Simulation summary

crystal; symmetry; functional; remark; computed E_g^dir [eV]
Se2TlTm; R-3m; HSE; 4f levels left out; 2.57